DFT results

Crystal, Space group, Functional, Remark, Result
LiRh2NiC, #123, HSE, without LO-TO splitting, highest phonon wavenumber at q = 0 (without LO–TO splitting) 579 1/cm
AgCuFe2O4, #187, r²SCAN, doubtful: it relaxed to a cell whose proportions differ from the given one's by over 8%, frequency of the lowest Γ-point optical mode (negative values denote imaginary frequencies) 39.76 1/cm